First-principles data

a-B0.6Hf0.4O1.7 on top of GaN | dielectric-dependent PBE0 (remark: a learned potential made the glass) | theoretical electronic band gap of the insulating layer 7.887 eV
a-Ba0.9Hf0.1O1.1 on top of Ge | dielectric-dependent PBE0 (remark: a learned potential made the glass; this method failed its lab check) | theoretical electronic band gap of the insulating layer 4.102 eV
a-Sc0.8Ta0.2O1.7 on top of GaN | dielectric-dependent PBE0 (remark: a learned potential made the glass) | theoretical electronic band gap of the insulating layer 5.776 eV
a-AlO0.33N0.78 on top of 3C-SiC | dielectric-dependent PBE0 (remark: a learned potential made the glass; this method failed its lab check) | theoretical electronic band gap of the insulating layer 4.363 eV